gas-phase dissociative ionization e⁻ + Mo(C4H6)(CO)2 → Mo(CO)2⁺ + 1,3-C4H6 + 2 e⁻, ligand: butadiene by r2SCAN-D4//ωB97X-D3(BJ) (remark: not checked against measurements) → thermochemical threshold at 0 K 10.33 eV
the reaction CH* → C* + H* on Cu(111) by rev-vdW-DF2 → C-H separation at the saddle point for the dissociating bond 1.82 Å, imaginary frequency of the transition state (magnitude, rigid slab) 861 cm^-1, net charge on the adsorbate at the saddle point (Bader partitioning) -0.68 e, ZPE correction to E_a,fwd -0.14 eV